Simulation summary

Within harmonic phonons (r²SCAN+U, with PBEsol+U's Born charges), MgCu<sub>7</sub>Y<sub>8</sub>O<sub>20</sub> in #1 is found to have a single-axis r.m.s. atomic displacement √⟨u²⟩ of Mg at T = 298 K (r2SCAN with Hubbard U) of 0.078 angstrom and a phonon band centre of Mg (r2SCAN with a Hubbard U correction) of 329 1/cm.